Computed values

Task: estimate the r²SCAN result for Co at a (10-12)[1-210] STGB in hcp Ru (number of solute atoms per unit GB area = 1.46 nm⁻²) (remark: this method missed its lab check).
Answer: E_seg at the most stable site (reference: most stable site in bulk Ru, negative = bound) -0.55 eV